Mn9Zn3O16 (P-4m2, no. 115) by HSE -> E_f -1.88 eV atom⁻¹
LiAg7Ga8O16 (P1) by r2SCANh -> magnetization M 0.00 μB/atom
(01-11) Ga2Mn2Si surface (P-3m1, no. 164) by r²SCAN -> work function 4.18 eV
(210) tetragonal perovskite barium titanium oxide surface by r²SCAN -> surface energy γ 0.98 J/m2
AlLa3Te6 (Cmc2_1, no. 36) by r2SCAN+rVV10 -> E_f -1.51 eV atom⁻¹
(30-31) ZnMgY surface (P-62m, no. 189) by r²SCAN -> surface energy γ 1.25 J/m2
Nb4Ba3O12 (P4/mmm, no. 123) by r²SCAN -> mass per unit volume 6.09 g/cm3, decomposition energy (negative if stable) 9 meV atom⁻¹, atomization energy per atom 6.58 eV atom⁻¹, DOS(E_F) 0.21 per eV per atom
Pd4CuSb (Cmmm) by r²SCAN -> incompressibility 159 GPa
Hf5BN4 (I4/m, no. 87) by r²SCAN -> atomic volume 12.0 Å³/atom
Rh3FeSb8 (P2/m, no. 10) by r²SCAN -> E_f -0.34 eV atom⁻¹
Ga2SrGe2O8 (C2/c, no. 15) by r²SCAN -> magnetization M 0.00 μB/atom
Bi2SmO4Cl (P4/mmm, no. 123) by r²SCAN -> E_f -2.20 eV atom⁻¹